{"compound": "4H-silicon carbide", "system": "fluorine–magnesium complex (F(C)–Mg(Si)), 4H polytype, charge 0, spin 1/2, on the hexagonal site of C and the quasi-cubic site of Si, about C1 symmetry, nucleus: Si with 4 C at 1.88 to 1.89 Å, 2.92 Å from the atom with the most spin", "method": "HSE06", "remark": "this charge is never the stable one; the isotropic part lacks core polarization", "²⁹Si isotropic hyperfine coupling constant [MHz]": -35.7, "²⁹Si dipolar hyperfine coupling T (A∥ = a_iso + 2T) [MHz]": -2.46}